Simulation summary

crystal	space group	system	method	remark	calculated band gap [eV]	experiment
rhombohedral Mg3ZnGe2O8	#166	-	TASK	-	4.16	-
monoclinic Ba3LaO4 (barium lanthanum oxide)	#12	under biaxial strain of -3% in the (001) plane	DFT-HSE06	-	0.00	-
hexagonal KLaO2 (potassium lanthanum oxide)	#194	-	PBE0	-	5.95	-
orthorhombic nickel monogermanide	#62	[010] axis strained uniaxially by +3%	DFT-HSE06	-	0.00	-
2H-tungsten(IV) selenide	-	uniaxial strain ∥ [11-20]: +3%, transverse dimensions constant	HSE06+D3(BJ)	-	1.41	WSe2 (P63/mmc): band gap = 1.2 eV (n-type)
rhombohedral Sn2GePb5	#160	-	HISS	-	0.00	-
monoclinic intermetallic Pd5Al	#12	-	HISS	-	0.00	-
tetragonal Na2TlNbO4 (sodium thallium niobium oxide)	#121	-	DD-RSH-CAM	-	5.78	-
rhombohedral ordered Ge0.5Si0.5C	#160	-	B3LYP	-	1.84	-
hexagonal intermetallic TiAl2	#180	-	DFT-HSE06	-	0.00	-
cubic intermetallic TaRuCoMg	#216	-	HISS	doubtful	0.56	-
tetragonal calcium wolframate	-	under biaxial strain of +1.5% in the (001) plane	DFT-HSE06	-	5.72	-
cubic intermetallic BaNa2Mg	#225	-	LDA+SOC	-	0.00	-
orthorhombic Th2SiGeSe2	#71	-	HISS	-	0.00	-
Tl2Au2Se3S	Amm2	+2.4% uniaxial strain along [010], other dimensions held	DFT-HSE06	doubtful	0.50	-
hawleyite (cadmium monosulfide)	-	-	DFT-HSE06	-	2.10	band gap = 2.4 eV (zincblende, 300 K, direct)